Calculated properties

According to r2SCAN+rVV10, a dilute Ba impurity in orthorhombic Sr-Pd-Bi compound SrPdBi (Pnma, no. 62) (remark: it replaces Sr) has an enthalpy of solution at saturation of 0.18 eV and a ΔV of 7.0 Å³ per solute atom.
According to r2SCAN, a dilute B_Ge center in tetragonal Ti3Ge (titanium germanide) (I-4, no. 82) has an enthalpy of solution at saturation of 1.00 eV and a ΔV of -10.3 Å³ per solute atom.
According to r2SCAN, a dilute Y impurity in hexagonal La10Si8O3 (P6/mmm, no. 191) (remark: it replaces La) has an enthalpy of solution at saturation of -0.18 eV and a ΔV of -10.3 Å³ per solute atom.
At the r2SCAN level, a dilute Ga impurity in orthorhombic CrNiSi (chromium nickel silicide) (Pnma, no. 62) (remark: it replaces Si) shows an enthalpy of solution at saturation of 0.32 eV and a ΔV of 3.2 Å³ per solute atom.
At the r2SCAN level, a dilute La_W center in β-tungsten monoboride shows an enthalpy of solution at saturation of 5.52 eV and a ΔV of 13.1 Å³ per solute atom.
According to r2SCAN, a dilute Zn solute in Mn3IrGe (P213) (remark: it replaces Mn) has an enthalpy of solution at saturation of 0.10 eV and a ΔV of 0.4 Å³ per solute atom.
According to r2SCAN, a dilute Al solute in Y2BiO2 (I4/mmm) (remark: it replaces Y) has an enthalpy of solution at saturation of 1.13 eV and a ΔV of -7.3 Å³ per solute atom.
At the r2SCAN level, a dilute Mn solute in ScTi2N3 (Immm) (remark: it replaces Sc) shows an enthalpy of solution at saturation of 0.30 eV, a ΔV of -1.7 Å³ per solute atom and a solute magnetic moment of 3.8 μ_B.
At the r2SCAN level, a dilute Ga impurity in orthorhombic nickel monosilicide (NiSi) (Pmmn, no. 59) (remark: it replaces Si) shows an enthalpy of solution at saturation of 0.24 eV and a ΔV of 2.2 Å³ per solute atom.
According to r2SCAN, a dilute Nb solute in Ti3Rh2In3 (P-62m) (remark: it replaces Ti) has an enthalpy of solution at saturation of 0.44 eV, a ΔV of 1.9 Å³ per solute atom and a solute magnetic moment of 0.2 μ_B.
According to r2SCAN, a dilute Mn impurity in cubic Sc-Ag-Al compound ScAg2Al (Fm-3m, no. 225) (remark: it replaces Ag) has an enthalpy of solution at saturation of 0.54 eV, a ΔV of -1.3 Å³ per solute atom and a solute magnetic moment of 4.0 μ_B.
At the r2SCAN level, a dilute Ga impurity in orthorhombic Ti2Ge3Si (Pmma, no. 51) (remark: it replaces Si) shows an enthalpy of solution at saturation of -0.44 eV and a ΔV of 1.2 Å³ per solute atom.
At the r2SCAN level, a dilute Pd impurity in orthorhombic Sr3Al2Ge2 (strontium aluminum germanide) (Immm, no. 71) (remark: it replaces Al) shows an enthalpy of solution at saturation of 0.68 eV and a ΔV of 0.1 Å³ per solute atom.
At the r2SCAN+rVV10 level, a dilute Te impurity in orthorhombic Ni-Bi compound NiBi3 (Pnma, no. 62) (remark: it replaces Bi) shows an enthalpy of solution at saturation of 0.35 eV and a ΔV of 0.8 Å³ per solute atom.
According to r2SCAN, a dilute O_B center in orthorhombic Nb2B3 (niobium boride) (Cmcm, no. 63) has an enthalpy of solution at saturation of 2.73 eV and a ΔV of 2.6 Å³ per solute atom.
According to r2SCAN, a dilute Fe impurity in C54 titanium disilicide (Fddd, no. 70) (remark: it replaces Ti) has an enthalpy of solution at saturation of 1.21 eV, a ΔV of -6.2 Å³ per solute atom and a solute magnetic moment of 2.2 μ_B.
At the r2SCAN level, a dilute Ru impurity in tetragonal Er-Cu-Al compound ErCu4Al8 (I4/mmm, no. 139) (remark: it replaces Cu) shows an enthalpy of solution at saturation of 0.09 eV and a ΔV of 2.1 Å³ per solute atom.
At the r2SCAN level, a dilute Cr solute in Mg17Al12 (I-43m) (remark: it replaces Mg) shows an enthalpy of solution at saturation of 1.14 eV, a ΔV of -8.2 Å³ per solute atom and a solute magnetic moment of 3.7 μ_B.
According to r2SCAN, a dilute Si solute in Co2MnAl (Fm-3m) (remark: it replaces Al) has an enthalpy of solution at saturation of -0.15 eV and a ΔV of -2.3 Å³ per solute atom.
According to r2SCAN, a dilute Mn impurity in lautite (CuAsS) (remark: it replaces Cu) has an enthalpy of solution at saturation of 1.40 eV, a ΔV of 8.0 Å³ per solute atom and a solute magnetic moment of 4.0 μ_B.
At the r2SCAN level, a dilute O_S center in hexagonal Ni2Ta9S6 (nickel tantalum sulfide) (P-62m, no. 189) shows an enthalpy of solution at saturation of 0.77 eV and a ΔV of -6.3 Å³ per solute atom.
According to r2SCAN, a dilute O_N center in orthorhombic HfMoN2 (hafnium molybdenum nitride) (Pnma, no. 62) has an enthalpy of solution at saturation of 1.96 eV and a ΔV of 0.9 Å³ per solute atom.
At the r2SCAN level, a dilute Al impurity in tetragonal hafnium dihydride (remark: it replaces Hf) shows an enthalpy of solution at saturation of 3.77 eV and a ΔV of -3.9 Å³ per solute atom.
At the r2SCAN level, a dilute Cu solute in TaNiB2 (Pnma) (remark: it replaces Ni) shows an enthalpy of solution at saturation of 0.50 eV and a ΔV of 1.0 Å³ per solute atom.
According to r2SCAN, a dilute O solute on B's site in Mo2RuB2 (Pnnm) has an enthalpy of solution at saturation of 3.70 eV and a ΔV of 3.2 Å³ per solute atom.
According to r2SCAN, a dilute Mn impurity in cubic Ca-Ag compound Ca3Ag8 (Im-3m, no. 229) (remark: it replaces Ag) has an enthalpy of solution at saturation of 0.37 eV, a ΔV of -2.6 Å³ per solute atom and a solute magnetic moment of 4.2 μ_B.
According to r2SCAN, a dilute Rh impurity in rhombohedral Eu-Mn-Al compound Eu2Mn5Al12 (R-3m, no. 166) (remark: it replaces Mn) has an enthalpy of solution at saturation of 0.21 eV and a ΔV of 0.0 Å³ per solute atom.
According to r2SCAN, a dilute As impurity in orthorhombic titanium monosilicide (TiSi) (Cmcm, no. 63) (remark: it replaces Si) has an enthalpy of solution at saturation of 0.88 eV and a ΔV of 1.9 Å³ per solute atom.
At the r2SCAN level, a dilute Mn impurity in orthorhombic Ca-Au-In compound CaAuIn2 (Cmcm, no. 63) (remark: it replaces In) shows an enthalpy of solution at saturation of 0.49 eV, a ΔV of -3.9 Å³ per solute atom and a solute magnetic moment of 4.3 μ_B.
According to r2SCAN+rVV10, a dilute B_Ge center in orthorhombic copper germanium telluride (Cu2GeTe3) (Imm2, no. 44) has an enthalpy of solution at saturation of 0.79 eV and a ΔV of -25.5 Å³ per solute atom.
According to r2SCAN, a dilute Sr impurity in TiSi2-type titanium digermanide (remark: it replaces Ti) has an enthalpy of solution at saturation of 3.90 eV and a ΔV of 24.3 Å³ per solute atom.
According to r2SCAN, a dilute W solute in D019 Mn3Ga (P63/mmc) (remark: it replaces Mn) has an enthalpy of solution at saturation of 0.59 eV, a ΔV of 0.2 Å³ per solute atom and a solute magnetic moment of -0.9 μ_B.